PET-OMat-S+D3(BJ) (machine-learned potential) gives WMoSe2Te2 (space group P-6m2) a modulus of rigidity (Hill average) of 34.87 GPa, an aggregate Young's modulus Y (VRH) of 86.34 GPa, an elastic stiffness constant C11 of 156.6 GPa, an elastic stiffness constant C12 of 44.88 GPa, an elastic stiffness constant C13 of 18.01 GPa and an elastic stiffness constant C33 of 68.74 GPa.

GGA-PBE predicts that KBa4P3O (space group I4/mcm, no. 140) has a reciprocal of the direction-averaged inverse hole effective mass of 0.828 mₑ, a modulus of rigidity (Hill average) of 18.23 GPa, an aggregate Young's modulus Y (VRH) of 45.59 GPa, an elastic stiffness constant C11 of 56.57 GPa and an elastic stiffness constant C12 of 13.26 GPa.

PET-OMat-S (machine-learned potential) predicts that In2PSb (space group P-4m2) has an elastic stiffness constant C44 of 30.30 GPa, a Poisson's ratio (Voigt–Reuss–Hill average) of 0.279, a hardness (Vickers, empirical estimate) of 3.568 GPa, a vL (polycrystal) of 3.897 km/s, a polycrystalline shear wave velocity of 2.158 km/s and a Debye temperature from elastic constants of 227.2 K.

GGA-PBEsol gives rhombohedral Sb (space group R-3m, no. 166) (uniaxial [11-20] strain of +2%) (remark: doubtful: the average over energy may be far from the value at the Fermi level itself, and can even change the other way) a near-Fermi-level density of states (DOS, window half-width ≈ 0.2 eV) of 0.078 states/eV per atom.